Simulation summary

HfN (Fm-3m, no. 225), free-standing 0.61 nm diameter [111] nanowire, 20 atoms/cell, cell formula Hf₁₀N₁₀, competing magnetic solution, m_max = 0.16 μ_B, Σm_i = 1.01 μ_B | RPBE on rescaled r2SCAN geometries (remark: partly reconstructed from the ideal cut) | total energy per 20-atom cell referenced to the spin configuration whose moments reach 0.17 μB and add up to 0.81 μB 0.068 eV